Computed values

Task: estimate the hybrid DFT (HSE06) result for a neutral rhodium-on-aluminum antisite (Rh_Al) (8-fold site) in tetragonal Rh₃NiAl₄ in P4/mmm (supercell of 32 atoms).
Answer: density of states within about 0.4 eV of the Fermi energy 0.321 states/eV per atom

Task: estimate the hybrid DFT (HSE06) result for a boron-for-germanium substitution (B_Ge) (site 4 of 5) in monoclinic ordered Sn₀.₁Ge₀.₉ in Cm (1 of 27 replaced).
Answer: density of states within about 0.4 eV of the Fermi energy 0.114 states/eV per atom